Simulation summary

1. zircon (ZrSiO₄), nitrogen–nitrogen complex (NO–NO), charge -1, spin 1/2, about C1 symmetry, nucleus: Zr with 7 O at 2.13 to 2.30 Å and 1 N at 2.16 Å, 2.16 Å from the atom with the most spin: PBEsol on HSE06 geometries (remark: this charge is never the stable one; the isotropic part lacks core polarization) axial ⁹¹Zr hyperfine coupling b (A∥ = a + 2b) -0.98 MHz
2. ordered Hf₀.₅Zr₀.₅O₂ in Pc, No. 7, hydrogen–tungsten complex (Hᵢ–W_Hf), polar orthorhombic phase, Hf and Zr in alternate (001) planes, charge -2, spin 1/2, about C1 symmetry, nucleus: Zr with 7 O at 2.03 to 2.35 Å, 3.76 Å from the atom with the most spin: PBEsol on HSE06 geometries (remark: hardly checked against measurements for such a metal; the isotropic part lacks core polarization) axial ⁹¹Zr hyperfine coupling b (A∥ = a + 2b) -0.82 MHz
3. monoclinic ZrO₂, hydrogen–scandium complex (Hᵢ–Sc_Zr), charge -1, spin 1/2, about C1 symmetry, nucleus: Zr with 7 O at 2.09 to 2.26 Å, 3.35 Å from the atom with the most spin: HSE06 hybrid DFT (remark: hardly checked against measurements for such a metal; this charge is never the stable one; the orbital term is left out, and may be large; the isotropic part lacks core polarization) axial ⁹¹Zr hyperfine coupling b (A∥ = a + 2b) -5.36 MHz
4. wurtzite AlN, zirconium–hafnium complex (ZrAl–HfAl), charge +1, spin 1/2, about C1 symmetry, nucleus: Zr with 4 N at 2.04 to 2.10 Å, part of the defect and with the most spin: r2SCAN on HSE06 geometries (remark: hardly checked against measurements for such a metal; the orbital term is left out, and may be large; the isotropic part lacks core polarization; in a test radical the isotropic part was over 25% off the all-electron value) axial ⁹¹Zr hyperfine coupling b (A∥ = a + 2b) -27.0 MHz